First-principles data

formula	space group	system	functional	result
Au5Zn	P-62m	-	AM05	lowest optical phonon at the zone centre (negative if imaginary) 55.29 cm⁻¹
Ir2PbB2	I4/mmm	on the lattice of Ir2GaB2	r²SCAN	density of states within about 0.2 eV of the Fermi level 0.348 states/eV per atom
RuO4	C2/c	-1% biaxial strain in the (001) plane	HSE06+D3	calculated smallest direct gap 3.916 eV; energy relative to the unstrained cell 0.534 meV/atom; mean in-plane stress, positive in tension -0.237 GPa
Pt₅SSe₄Te₅	#156	-	r²SCAN+D3(BJ)	density of states within about 0.4 eV of the Fermi level 0.341 states/eV per atom